Simulation summary

Crystal  Space group  System  Functional  Result
PdPtSi₂ (1 0 0) surface  #31  5.4 Å film  GGA-PBE  density of states N(E) averaged over approximately E_F ± 0.2 eV 0.412 states/eV per atom
η2-AlCu  C2/m  (100) surface, 15.9 Å film  WC  density of states N(E) averaged over approximately E_F ± 0.2 eV 0.264 states/eV per atom
B₄Co₂Mo  #71  -  GGA-PBEsol  density of states N(E) averaged over approximately E_F ± 0.2 eV 0.263 states/eV per atom
1T-NbS2  P-3m1  -  r²SCAN  density of states N(E) averaged over approximately E_F ± 0.2 eV 0.528 states/eV per atom; mean magnitude of the group velocity on the Fermi surface 4.953 10⁵ m/s